## V5CN4 (R-3m)
DFT (LDA) results
E_f: -1.24 eV atom⁻¹